HfMnO3 (R3c)
functional: r2SCAN
calculated band-gap energy: 3.07 eV

Ir2FeAl (P4/mmm)
functional: r²SCAN with spin-orbit coupling, self-consistent
magnetic anisotropy energy density K calculated self-consistently with r²SCAN: 7.84 MJ/m³
E_MCA per magnetic atom (self-consistent r2SCAN+SOC): 0.881 meV

Co2O4V (P41)
functional: r²SCAN+U
heat of formation: -1.81 eV/atom

Au2Nb2Ta (I4/mmm), spin polarisation off
functional: r2SCAN
atomic volume: 17.7 Å³ per atom

CsAgAu2S2 (Cmcm)
functional: r²SCAN+rVV10
theoretical density: 6.72 g/cc
E_coh: 3.41 eV/atom

Li2S4W (P-42c)
functional: r2SCAN
theoretical density: 2.53 g/cc
energy relative to the most stable decomposition products: 70 meV/atom
E_coh: 4.24 eV/atom

Hf3Ni2Si4Ti (Cm)
functional: r2SCAN
heat of formation: -0.87 eV/atom

BrLuO2Pb (Cmcm)
functional: r²SCAN+rVV10
theoretical density: 8.56 g/cc
energy relative to the most stable decomposition products: 184 meV/atom
E_coh: 5.35 eV/atom

CrMo2O6 (P21/c)
functional: PBE
atomic volume: 10.8 Å³ per atom

BBrF3Rb (Pmn21)
functional: r²SCAN+rVV10
calculated band-gap energy: 5.81 eV

Cl6CsScTl2 (F-43m)
functional: r²SCAN+rVV10
theoretical density: 4.12 g/cc
energy relative to the most stable decomposition products: 65 meV/atom
E_coh: 3.71 eV/atom

GaO5SrTa (C2/c)
functional: r2SCAN
theoretical density: 6.36 g/cc
energy relative to the most stable decomposition products: -5 meV/atom
E_coh: 6.30 eV/atom

CeFeO3 (Pnma)
functional: r²SCAN+U
atomic volume: 12.0 Å³ per atom

MgFeP (P4/nmm)
functional: r²SCAN+rVV10
net magnetic moment μ: 0.00 μB/atom

BaP2Pd2 (P4/mmm)
functional: r²SCAN+rVV10
theoretical density: 6.66 g/cc
energy relative to the most stable decomposition products: -10 meV/atom
E_coh: 4.55 eV/atom
total density of states (TDOS) at EF: 0.20 per eV per atom

Co3Pt (Pm-3m)
functional: PBE
net magnetic moment μ: 1.43 μB/atom

AsKO5Tc (C2/c)
functional: r2SCAN
heat of formation: -1.65 eV/atom

Cu2H2S4Si (C2)
functional: HSEsol
atomic volume: 15.5 Å³ per atom

Hf3Ir3Ta2 (Cmcm)
functional: r2SCAN
calculated band-gap energy: 0.00 eV

BaLi2Si2 (I4/mmm)
functional: r2SCAN
atomic volume: 22.3 Å³ per atom

BrCuHgS (Pmma)
functional: r²SCAN+rVV10
calculated band-gap energy: 0.92 eV

Mn3FeGeSb (Pmm2)
functional: r2SCAN
theoretical density: 6.99 g/cc
E_coh: 3.58 eV/atom
total density of states (TDOS) at EF: 0.457 per eV per atom

O2PaTi2 (Cmmm)
functional: r2SCAN
atomic volume: 13.2 Å³ per atom

LiCuGe (Pnma)
functional: r2SCAN
theoretical density: 5.30 g/cc
energy relative to the most stable decomposition products: 45 meV/atom
E_coh: 3.31 eV/atom
total density of states (TDOS) at EF: 0.23 per eV per atom